{"formula": "ordered Al0.5Ga0.5P", "sg": "No. 115", "xc": "GFN1-xTB (tight binding)", "mixing energy relative to GaP and AlP in the F-43m structure [meV atom⁻¹]": -46.38}